compound & case & theory & remark & result \\
\hline
β-Si$_3$N$_4$(0001) surface with 6.0 NH$_2$ and 6.0 NH groups per nm² & Si atom (in Cl4Si2; bonded to 3 Cl and Si) of the adsorbed product of the step N-Si(SiCl3)Cl2* + H → N-Si(SiCl3)Cl* + HCl (earlier: Si2Cl6 binds at N-H and loses Cl as HCl; SiCl3 = trichlorosilyl), coverage 0.67 × 10¹⁴ cm⁻² & r²SCAN+rVV10 & the product may have lower forms & shortest Si–Cl bond length 2.04 Å; longest Si–Cl bond length 2.06 Å; Si–Si bond length 2.36 Å; vertical position with respect to the top non-H surface atom prior to adsorption 3.1 Å \\
hydroxylated m-ZrO$_2$(-111) slab with 4.5 bridge-bonded OH per nm² of surface & Si atom (bonded to 2 Cl and Si, and to 2 O of the surface) of intact adsorbed Si2Cl6, coverage 0.75 × 10¹⁴ cm⁻² & r²SCAN+rVV10 & partly dissociated, with a bond stretched by over 18%; a bond of the surface opens & shortest Si–Cl bond length 2.21 Å; longest Si–Cl bond length 2.25 Å; Si–Si bond length 2.39 Å; closest Si–O contact distance to the surface 1.73 Å; longest Si–O bond length to the surface 1.76 Å; vertical position with respect to the top non-H surface atom prior to adsorption 1.1 Å \\